Computed values

At the r2SCAN+rVV10 level, a substrate-free brookite-type TiO₂ film ((010) orientation, 3 cation layers) (indexed on a 9.2 × 5.4 × 5.1 Å cell, bare) (remark: the same calculation in HSE06 missed its lab check; the k-mesh can miss a band edge) shows an average bulk-referenced IP of the two surfaces of 7.33 eV. At the r2SCAN+rVV10 level, a free-standing (112) film of 8 cation layers cut from tetragonal (P42/nmc) ZrO2 (indexed on a 3.6 × 3.6 × 5.2 Å cell, with 3 × (O added as a peroxide) on each face per 37 Å² cell) (remark: not checked against measurements; the k-mesh can miss a band edge) shows a two-surface average ionization energy (IE) of 7.23 eV, an Eea averaged over the two sides of 4.24 eV and a theoretical band gap (counting any surface states) of 3.00 eV. According to HSE06 on r2SCAN+rVV10 geometries, a free-standing (001) slab of tetragonal (P42/nmc) HfO₂ with 8 cation layers (indexed on a 3.6 × 3.6 × 5.2 Å cell, bare) (remark: not checked against measurements; the k-mesh can miss a band edge) has a two-surface average ionization energy (IE) of 8.41 eV, an Eea averaged over the two sides of 3.05 eV and a theoretical band gap (counting any surface states) of 5.36 eV. According to HSE06 on r2SCAN+rVV10 geometries, an isolated MgO(110) slab of 5 cation planes built from the B1 (Fm-3m) phase (bare) (remark: this method missed its lab check; the k-mesh can miss a band edge) has an average bulk-referenced IP of the two surfaces of 6.71 eV. At the HSE06 on r2SCAN+rVV10 geometries level, a slab model of the monoclinic Hf₀.₅Zr₀.₅O₂ (100) surface (P21/c, free-standing, 6 cation layers) (Hf and Zr in alternate planes, with 1 HF taken up on each face per 27 Å² cell) (remark: not checked against measurements; sensitive to the arrangement of H; the k-mesh can miss a band edge) shows a two-surface average ionization energy (IE) of 9.12 eV, an Eea averaged over the two sides of 3.62 eV and a theoretical band gap (counting any surface states) of 5.50 eV. According to r2SCAN+rVV10, a free-standing fluorite (Fm-3m) CeO₂(111) slab with 5 cation layers (with 1 NH3 taken up on each face per 51 Å² cell) (remark: not checked against measurements; sensitive to the arrangement of H; the k-mesh can miss a band edge) has a two-surface average ionization energy (IE) of 5.37 eV, an Eea averaged over the two sides of 3.24 eV and a theoretical band gap (counting any surface states) of 2.13 eV. At the r2SCAN+rVV10 level, a (001)-cut slab of θ-Al₂O₃ (C2/m) with 6 cationic layers and vacuum on both sides (indexed on a 11.8 × 2.9 × 5.6 Å cell, bare) (remark: not checked against measurements; it may have no barrier to the lower form; only metastable; the k-mesh can miss a band edge) shows a two-surface average ionization energy (IE) of 6.83 eV, an Eea averaged over the two sides of 3.53 eV and a theoretical band gap (counting any surface states) of 3.30 eV. At the one-shot HSE06 on r2SCAN+rVV10 orbitals and geometries level, a free-standing (0001) film of 10 cation layers cut from layered hexagonal (P63/mmc) GaN (indexed on a 3.3 × 3.3 × 4.7 Å cell, bare) (remark: not checked against measurements; the k-mesh can miss a band edge) shows a two-surface average ionization energy (IE) of 5.74 eV, an Eea averaged over the two sides of 2.91 eV and a theoretical band gap (counting any surface states) of 2.83 eV.